Simulation summary

Compound, Symmetry, System, Method, Remark, Result
TiAs, P63/mmc, -, r2SCAN, -, density of states within about 0.2 eV of the Fermi energy 0.460 states/eV per atom
tetragonal Cd3HgTl4Cl4, I-42m, "+2.4% equibiaxial strain in (001), other strain components zero", HSE06, doubtful, density of states within about 0.4 eV of the Fermi energy 0.084 states/eV per atom
tetragonal V4GaPb, P4/mmm, -, r2SCAN, -, lowest optical-branch frequency at the BZ center (negative for an imaginary mode) 97.35 cm⁻¹
As3PSe6, Pm, -, r2SCAN+D3(BJ), -, ρ_calc 5.135 g/cc; avg. NN distance rNN 2.421 Å; a 6.649 Å; b 3.703 Å; lattice constant c 9.789 Å; angle β between the conventional lattice vectors a and c 101.8 deg